Q: What does ωB97M-V//ωB97X-D3(BJ) give for the gas-phase ion-pair formation e⁻ + AlH2(nBu) → AlH(nBu)⁺ + H⁻ + e⁻ (remark: not checked against measurements)?
A: The thermochemical onset at 0 K is 8.73 eV.

Q: What does r2SCAN+rVV10 give for the reaction Ta-O + NH3 → Ta-NH2 + H-O of one molecule with one Ta-O bond in a-Ta₂O₅ (product state for one 2.04 Å Ta–O bond chosen for a low-energy transition state, attacked Ta bonded to 6 O, leaving O bonded to 2 Ta with a bond angle of 159°) (remark: a learned potential made the glass; other bonds change too; the attacked bond doesn't fully break)?
A: The Bader charge on the attacked Ta atom is 2.95 e, the Bader charge on the leaving O atom is -1.27 e, the QTAIM charge of the molecule's N atom is -1.40 e and the atoms-in-molecules (AIM) net charge of the transferred hydrogen is 0.65 e.

Task: estimate the r2SCAN-D4//ωB97X-D3(BJ) result for the reaction CrOCl(g) + e⁻ → CrO⁺(g) + Cl(g) + 2e⁻ (remark: not checked against measurements).
Answer: thermochemical onset at 0 K 12.82 eV

Task: estimate the LC-ωPBE-D3(BJ)/SMD//B3LYP-D4 result for H₃PO₄-assisted hydrolysis of the Si–O bond in the silicon oxynitride cluster model Si(NHSiH₃)(OSiH₃)(OH)-OSiH₃ in aqueous solution (3 additional explicit water molecules, 1 M etchant, associative mechanism) (remark: this method missed its lab check).
Answer: maximum Gibbs energy rise from the reactants or any minimum to a later transition state at 25 °C 79.5 kJ/mol and decadic logarithm of the Eyring–Polanyi rate per bond in s⁻¹ at 25 °C with etchant at 1 mol dm⁻³ -1.1